amorphous SiO2 with 4.1 OH per nm², carrying the product of O-H* + Ru(cymene)(chd) → O-Ru(cymene)(chd·H)*, reaction Ru(cymene)(chd·H)* + H2 → Ru(chd·H)(H2)* + cymene (with further changes of bonds), 1.45 nm² cell by HSE06-D3(BJ)//r2SCAN+rVV10 (remark: not checked against measurements; a lower path may exist; one patch of a glass that a learned potential made; the precursor's own reaction is doubtful; the saddle covers only part of the step; the slab has a lower form) → activation barrier from the adsorbed state 1.30 eV, transition-state energy referenced to the reactants at infinite separation 1.14 eV
amorphous HfO2 film surface with an areal OH density of 6.7/nm², trichloro(cyclopentadienyl)hafnium adsorbed on a full inhibitor layer of acetylacetone (enol) (bound by Hacac + OH* → C5H7O2* + H2O; 3.3 per nm²), less one molecule per cell,, surface cell area 1.19 nm² by optB88-vdW//r2SCAN+rVV10 (remark: not checked against measurements; one patch of a glass that a learned potential made) → adsorption energy of the intact molecule, negative when bound -0.68 eV
pristine Ru(0001), tris(acetylacetonato)ruthenium adsorbed on a full inhibitor layer of aniline (bound by aniline → C6H6N* + ½ H2; 1.9 per nm²), surface cell area 1.57 nm² by r2SCAN+rVV10 (remark: it binds more strongly between the inhibitors) → nearest-neighbor distance from the molecule's H to surface Ru 2.47 angstrom, height of the precursor's Ru relative to the undisturbed layer's topmost non-H atom 3.7 angstrom, Bader charge of the adsorbate -0.10 e
bare TiN(100), tricarbonyl(trimethylenemethane)ruthenium adsorbed on a full inhibitor layer of 1,3-diisopropylimidazol-2-ylidene (bound by IiPr → C9H15N2* + ½ H2; 1.7 per nm²), 1.78 nm² cell by transition-state theory on rev-vdW-DF2//r2SCAN+rVV10 (remark: not checked against measurements; its electronic state is in doubt; with estimated vibrations) → Arrhenius E_des for intact molecular desorption at 250 °C 0.68 eV, log10 of the rate coefficient for molecular desorption in s⁻¹ at 150 °C 11.2, log10 of the rate coefficient for molecular desorption in s⁻¹ at 250 °C 12.8
bare W(110), reaction MoO2(acac)2 → C10H13MoO6* + H* (by C-H scission; MoO2(acac)2 = bis(acetylacetonato)dioxomolybdenum) at a full inhibitor layer of acetic acid (bound by AcOH → C2H3O2* + ½ H2; 7.4 per nm²), 1.48 nm² cell, gas at 10 Pa by transition-state theory on optB88-vdW//r2SCAN+rVV10 (remark: not checked against measurements; from a constrained structure, not a true saddle; the final products' energy is unknown; the inhibitors move aside, over an unknown barrier; with estimated vibrations) → log10 of the site-normalized net reaction rate in s⁻¹ at 150 °C, with competing channels neglected -40.9, log10 of the site-normalized net reaction rate in s⁻¹ at 250 °C, with competing channels neglected -34.2, log10 of the site-normalized net reaction rate in s⁻¹ at 350 °C, with competing channels neglected -29.7